AsSn<sub>3</sub> (space group Pmm2, no. 25); r2SCAN+rVV10; ρ × λ (worst axis) 16.5 ×10⁻¹⁶ Ω m²
CdNaS<sub>3</sub>Sb (space group C2/c, no. 15), Mössbauer hyperfine parameters of 121Sb; r2SCAN meta-GGA; δ<sub>IS</sub> (Sb, rel. to InSb) -4.21 mm/s; quadrupole coupling eQV_zz at the Sb site 10.99 mm/s; Sb-site V<sub>zz</sub> -25.1 ×10²¹ V/m²; η of the EFG at Sb 0.32
Ni6CuZn (space group P-6m2); r2SCAN meta-GGA; d(log moment)/d(log volume) 0.98; B 197 GPa
CaCl<sub>4</sub>RbTl (space group I4mm, no. 107); HSE06 hybrid DFT; calculated E<sub>g</sub>^dir 5.48 eV; calculated band gap with SOC 5.07 eV; calculated min. direct gap (incl. SOC) 5.07 eV
InK<sub>2</sub>Sb (space group Pbcm, no. 57); r2SCAN+rVV10; centroid of the occupied Sb 5s PDOS (E<sub>F</sub> = 0) -8.37 eV; Sb 5p electron count per atom (filled states) 4.2; centroid of the occupied Sb 5p PDOS (E<sub>F</sub> = 0) -1.34 eV
Au<sub>2</sub>Sc<sub>5</sub>Si<sub>2</sub> (space group Cmce, no. 64); r2SCAN meta-GGA; CIE 1976 lightness 75; redness (a*) 0.00; CIE b* 5; C* value in CIELAB color space 5
alpha-FeC<sub>2</sub>O<sub>4</sub>·2H<sub>2</sub>O; HSE06 hybrid DFT; calculated E<sub>g</sub>^dir 2.84 eV
BCSc (space group Immm, no. 71); r2SCAN meta-GGA; ΔH<sub>f</sub> -0.58 eV atom⁻¹
MoSTe (space group P6<sub>3</sub>mc, no. 186); r2SCAN+rVV10 shifted to the HSE06 gap; refractive index extrapolated to infinite wavelength 3.79; high-frequency dielectric constant 14.4; real refractive index (589 nm) 5.00; long-wavelength birefringence 0.840; birefringence at a wavelength of 589 nm 1.594; direct optical absorption onset E<sub>onset</sub> at 1 μm⁻¹ 1.79 eV
beta-yttrium disilicate; r2SCAN meta-GGA; electron effective mass in a direction tilted 22 degrees from the c axis 0.53 m₀; effective mass of conduction electrons along a direction inclined 22° to the reciprocal lattice vector a* 0.57 m₀; electron effective mass along the b axis 0.62 m₀
Ni<sub>15</sub>Sb<sub>4</sub>V (space group P4/mmm, no. 123); r2SCAN meta-GGA; Sb 5p electron count per atom (filled states) 3.6; centroid of the occupied Sb 5p PDOS (E<sub>F</sub> = 0) -5.47 eV
Nd8CoGa3 (space group P63mc); r2SCAN meta-GGA (remark: metallic, and in good metals electrons carry most of the heat); bulk modulus divided by modulus of rigidity 2.70; longitudinal wave speed c<sub>L</sub> 3.13 km/s; shear wave velocity 1.56 km/s; average elastic wave velocity v<sub>m</sub> 1.75 km/s; Debye temp. 172 K; κ<sub>ph</sub>,min 0.38 W/mK